Compound & Space group & System & Method & Result \\
\hline
trigonal ReMoS₂Te₂ & P3m1 & (0001) in-plane biaxial strain of +1.6% & PBE+D3(BJ) & density of states within about 0.2 eV of the Fermi level 0.478 states/eV per atom; energy relative to the unstrained cell 5.006 meV/atom; mean in-plane stress, positive in tension 2.423 GPa \\
Pd3Ir3GeSi2 & P-6 & - & WC & density of states within about 0.2 eV of the Fermi level 0.663 states/eV per atom \\
trigonal PdFe₂Co & P3m1 & - & GGA-PBE & density of states within about 0.2 eV of the Fermi level 1.025 states/eV per atom; mean Fermi velocity 2.458 10⁵ m/s; spin polarisation near the Fermi level -69.75 %; largest spin moment on one atom 2.759 μB \\
trigonal NiFe₂ & P3̄m1 & - & RPBE & density of states within about 0.2 eV of the Fermi level 0.888 states/eV per atom; mean Fermi velocity 3.209 10⁵ m/s; spin polarisation near the Fermi level -61.14 %; largest spin moment on one atom 2.514 μB \\
orthorhombic WHfO₄ & Cmmm & constrained to the WRuO₄ lattice & GGA-PBE & density of states within about 0.2 eV of the Fermi level 0.536 states/eV per atom \\
cubic RuSi₂ & Fm3̄m & - & GGA-PBE & density of states within about 0.2 eV of the Fermi level 0.780 states/eV per atom; mean Fermi velocity 5.345 10⁵ m/s \\
rhombohedral Sc₂Ag₅Al & R3̄m & - & RPBE & density of states within about 0.2 eV of the Fermi level 0.611 states/eV per atom \\
rhombohedral Sc₄IrPtGa₂ & R3̄m & - & GGA-PBE & density of states within about 0.2 eV of the Fermi level 0.483 states/eV per atom \\